NiSi (nickel monosilicide) [Pnma], V_Ni | PBEsol + transition-state theory with r²SCAN vibrations (remark: the same calculation in r2SCAN missed its lab check on diffusion in compounds; a lower path may exist) | log10 of the defect's own diffusion coefficient in cm²/s at 300 °C (along c): -21.9
Al vacancy on Al-terminated Cmmm Al2Ti(001), ideal cut, lowest-energy termination, with the a axis shorter than b | RPBE + transition-state theory with r²SCAN vibrations (remark: the same calculation in r2SCAN missed its lab check on pure metals' adatoms; this ideal face wouldn't be stable in equilibrium) | log10 of the defect's own diffusion coefficient in cm²/s at 300 °C (across [100]): -6.9 | log10 of the surface mass-transport diffusivity δD in cm³/s at 100 °C (across [100], stoichiometric crystal): -25.3 | log10 of the surface mass-transport diffusivity δD in cm³/s at 300 °C (across [100], stoichiometric crystal): -19.6 | log10 of the surface mass-transport diffusivity δD in cm³/s at 400 °C (across [100], stoichiometric crystal): -18.0
Al adatom on Al/Cu-terminated θ-CuAl2(101), top atoms shifted to the lowest form found in the cut's own cell | r²SCAN + transition-state theory with r²SCAN vibrations (remark: this method missed its lab check on pure metals' adatoms; this form of the face wouldn't be stable in equilibrium; the path runs obliquely to this direction) | log10 of the defect's own diffusion coefficient in cm²/s at 300 °C (along [-1-11]): -6.8 | log10 of the surface mass-transport diffusivity δD in cm³/s at 100 °C (along [-1-11], stoichiometric crystal): -25.9 | log10 of the surface mass-transport diffusivity δD in cm³/s at 300 °C (along [-1-11], stoichiometric crystal): -19.8 | log10 of the surface mass-transport diffusivity δD in cm³/s at 400 °C (along [-1-11], stoichiometric crystal): -18.0
LaSi2 [I41/amd], La on Si's site paired with one Si vacancy | r²SCAN + transition-state theory with r²SCAN vibrations (remark: this method missed its lab check on diffusion in compounds; uses lower magnetic states in which it wasn't relaxed) | log10 of the defect's own diffusion coefficient in cm²/s at 300 °C (in the basal plane): -23.8
aluminum adatom on a (111)-oriented, Al-terminated surface of CsCl-structure NiAl, ideal cut, lowest-energy termination | RPBE + transition-state theory with r²SCAN vibrations (remark: the same calculation in r2SCAN missed its lab check on pure metals' adatoms; this ideal face wouldn't be stable in equilibrium) | log10 of the defect's own diffusion coefficient in cm²/s at 300 °C: -7.4 | log10 of the surface mass-transport diffusivity δD in cm³/s at 100 °C (stoichiometric crystal): -23.4 | log10 of the surface mass-transport diffusivity δD in cm³/s at 300 °C (stoichiometric crystal): -18.4 | log10 of the surface mass-transport diffusivity δD in cm³/s at 400 °C (stoichiometric crystal): -17.0
Os2Al3 [I4/mmm], V_Al | PBEsol + transition-state theory with r²SCAN vibrations (remark: the same calculation in r2SCAN missed its lab check on diffusion in compounds; uses lower magnetic states in which it wasn't relaxed) | log10 of the defect's own diffusion coefficient in cm²/s at 300 °C (along c): -20.1
CuAl [C2/m], Cu vacancy, cell with β = 125° | r²SCAN + transition-state theory with r²SCAN vibrations (remark: this method missed its lab check on diffusion in compounds) | log10 of the defect's own diffusion coefficient in cm²/s at 300 °C (along b): -14.1
vacant Sc site on the Al–Sc-terminated (100) surface of Al3Sc in the cubic L12 phase, ideal cut, lowest-energy termination | PBEsol + transition-state theory with r²SCAN vibrations (remark: the same calculation in r2SCAN missed its lab check on pure metals' adatoms) | log10 of the defect's own diffusion coefficient in cm²/s at 300 °C: -19.6 | log10 of the surface mass-transport diffusivity δD in cm³/s at 100 °C (stoichiometric crystal): -45.1 | log10 of the surface mass-transport diffusivity δD in cm³/s at 300 °C (stoichiometric crystal): -31.9 | log10 of the surface mass-transport diffusivity δD in cm³/s at 400 °C (stoichiometric crystal): -28.2
Ru2Al3 [I4/mmm], substitutional Ru on the Al sublattice paired with a single Al vacancy | RPBE + transition-state theory with r²SCAN vibrations (remark: the same calculation in r2SCAN missed its lab check on diffusion in compounds; its lowest form is Ru vacancy plus 2 × Ru on Al's site; uses lower magnetic states in which it wasn't relaxed) | log10 of the defect's own diffusion coefficient in cm²/s at 300 °C (in the basal plane): -11.6
Si adatom on the Hf/Si-terminated (101) surface of CuAl2-type Hf2Si, ideal cut, lowest-energy termination | r²SCAN + transition-state theory with r²SCAN vibrations (remark: this method missed its lab check on pure metals' adatoms; may include the magnetism of the slab's underside; this ideal face wouldn't be stable in equilibrium) | log10 of the defect's own diffusion coefficient in cm²/s at 300 °C (along [-1-11]): -24.4
adsorbed atomic Ti on Si/Ti-terminated TiSi2(001) (C49 structure), ideal cut | r²SCAN + transition-state theory with r²SCAN vibrations (remark: this method missed its lab check on pure metals' adatoms; its lowest form is Ti on Si's site plus Si adatom; a lower path may exist; uses lower magnetic states in which it wasn't relaxed; this ideal face wouldn't be stable in equilibrium) | log10 of the defect's own diffusion coefficient in cm²/s at 300 °C (across [100]): -25.2 | log10 of the surface mass-transport diffusivity δD in cm³/s at 100 °C (across [100], stoichiometric crystal): -66.9 | log10 of the surface mass-transport diffusivity δD in cm³/s at 300 °C (across [100], stoichiometric crystal): -46.0 | log10 of the surface mass-transport diffusivity δD in cm³/s at 400 °C (across [100], stoichiometric crystal): -40.2
Si adatom on the Hf/Si-terminated (001) surface of FeB-type HfSi, ideal cut, lowest-energy termination | RPBE + transition-state theory with r²SCAN vibrations (remark: the same calculation in r2SCAN missed its lab check on pure metals' adatoms; this ideal face wouldn't be stable in equilibrium) | log10 of the defect's own diffusion coefficient in cm²/s at 300 °C (along [010]): -12.4
YSi [Cmcm], Si on Y's site paired with one Y vacancy | RPBE + transition-state theory with r²SCAN vibrations (remark: the same calculation in r2SCAN missed its lab check on diffusion in compounds; a lower path may exist) | log10 of the defect's own diffusion coefficient in cm²/s at 300 °C (along a): -15.4
PdSi (palladium monosilicide) [Pnma], palladium–silicon divacancy | PBEsol + transition-state theory with r²SCAN vibrations (remark: the same calculation in r2SCAN missed its lab check on diffusion in compounds; a lower path may exist) | log10 of the defect's own diffusion coefficient in cm²/s at 300 °C (along c): -9.2
Ti adatom on Al-terminated L10 TiAl(001), ideal cut, lowest-energy termination | PBEsol + transition-state theory with r²SCAN vibrations (remark: the same calculation in r2SCAN missed its lab check on pure metals' adatoms; its lowest form is Ti on Al's site plus Al adatom; uses lower magnetic states in which it wasn't relaxed) | log10 of the defect's own diffusion coefficient in cm²/s at 300 °C: -17.3 | log10 of the surface mass-transport diffusivity δD in cm³/s at 100 °C (stoichiometric crystal): -41.9 | log10 of the surface mass-transport diffusivity δD in cm³/s at 300 °C (stoichiometric crystal): -30.7 | log10 of the surface mass-transport diffusivity δD in cm³/s at 400 °C (stoichiometric crystal): -27.5
Si monovacancy on the Ca termination of CrB-type CaSi(010), ideal cut, lowest-energy termination | PBEsol + transition-state theory with r²SCAN vibrations (remark: the same calculation in r2SCAN missed its lab check on pure metals' adatoms; uses lower magnetic states in which it wasn't relaxed) | log10 of the defect's own diffusion coefficient in cm²/s at 300 °C (along [001]): -19.4 | log10 of the surface mass-transport diffusivity δD in cm³/s at 100 °C (along [001], stoichiometric crystal): -55.0 | log10 of the surface mass-transport diffusivity δD in cm³/s at 300 °C (along [001], stoichiometric crystal): -38.8 | log10 of the surface mass-transport diffusivity δD in cm³/s at 400 °C (along [001], stoichiometric crystal): -34.4